Simulation summary

With r2SCAN+rVV10 on r2SCAN geometries, we obtain for one impact of a neutral 25 eV Ne atom on Br-terminated Si(100)-(2×1) (one Br per dimer atom) (incident at 0° to the surface normal, trajectory 0.93 Å from Br (height 2.1 Å above the top) and 0.70 Å from a top-level Si, 0 K slab) (remark: not checked against measurements; one trajectory, not a mean) a residual energy change ΔE (relaxed slab and departed species at rest minus unperturbed slab and free projectile) of 5.26 eV. Calculations on one impact of a neutral 15 eV Ar atom on unpassivated a-Al2O3 (impinging along the normal, 0.1 Å off the middle of the widest gap between top atoms, lateral distances 0.60 Å to O sitting 1.6 Å below the top and 1.78 Å to Al sitting 1.7 Å below the top, 0 K slab) with RPBE on r2SCAN geometries (remark: not checked against measurements; one trajectory, not a mean; a learned potential made the glass; too near zero to tell its sign) yield a residual energy change ΔE (relaxed slab and departed species at rest minus unperturbed slab and free projectile) of -0.04 eV. Calculations on one impact of a neutral 25 eV O atom on bare monoclinic HfO2(-111) (incident along the normal, on a line that passes 0.80 Å from O 1.2 Å below the top and 1.59 Å from Hf 1.2 Å below the top, slab at 0 K) with PBEsol on r2SCAN geometries (remark: not checked against measurements; one trajectory, not a mean) yield a permanent energy change from the O impact (relaxed slab with the O and any ejected species at rest, vs. untouched slab and free projectile) of -2.17 eV. With r²SCAN, we obtain for one impact of a neutral 25 eV Ar atom on siloxane-terminated bare α-quartz SiO2(0001) (perpendicular impact, aimed 1.66 Å laterally from a surface O atom at the very top and 1.59 Å from a deeper O atom 0.2 Å beneath the top, 0 K slab) (remark: not checked against measurements; a longer run might end differently; one trajectory, not a mean) a permanent energy change from the Ar impact (relaxed slab with the Ar and any ejected species at rest, vs. untouched slab and free projectile) of 2.15 eV. Calculations on one impact of a neutral 50 eV Ar atom on p(2×1)-O/Mo(110) with O at 0.5 ML in 3-fold hollow sites (incident at 55° from the normal, on a line that passes 1.28 Å from O 1.1 Å above the top and 1.56 Å from Mo at the top, slab at 0 K) with r²SCAN (remark: not checked against measurements; one trajectory, not a mean) yield a residual energy change ΔE (relaxed slab and departed species at rest minus unperturbed slab and free projectile) of 2.31 eV. With r²SCAN, we obtain for one impact of a neutral 25 eV Ar atom on bare Si0.5Ge0.5(100), with buckled dimers (p(2×2)) (incident along the normal, on a line that passes 0.80 Å from Ge at the top and 1.81 Å from Ge 1.5 Å below the top, slab at 0 K) (remark: not checked against measurements; one trajectory, not a mean) a residual energy change ΔE (relaxed slab and departed species at rest minus unperturbed slab and free projectile) of 1.65 eV. With PBEsol on r2SCAN geometries, we obtain for one impact of a neutral 50 eV Ar atom on one-layer-thick 2D WSe2 (at normal incidence, lateral offsets 1.12 Å from Se at the top and 1.16 Å from W 1.7 Å down from the top, surface at 0 K) (remark: not checked against measurements; a longer run might end differently; one trajectory, not a mean) a residual energy change ΔE (relaxed slab and departed species at rest minus unperturbed slab and free projectile) of 16.02 eV.